1. Na4PuO4 (C2/m, No. 12): DFT-r2SCAN ΔE_f -2.18 eV per atom
2. PtSbAs (P213): DFT-HSE06 calculated E_g 0.35 eV